Computed values

Formula, Symmetry, Method, Result
monoclinic Fe3 Mg1 O4, P2/m, r2SCAN+U, theoretical smallest direct gap 2.07 eV
monoclinic Mo1 Nb1 S5 Zr1, C2/c, r2SCAN+rVV10, ΔEf -1.35 eV atom⁻¹